r2SCAN+rVV10 gives Ag3InSe4Ti [P-43m, No. 215] (remark: elastically unstable) a 11 component of the elastic stiffness tensor in Voigt notation of 53.2 GPa, a 12 component of the elastic stiffness tensor in Voigt notation of 28.4 GPa and a 44 component of the elastic stiffness tensor in Voigt notation of -2.1 GPa.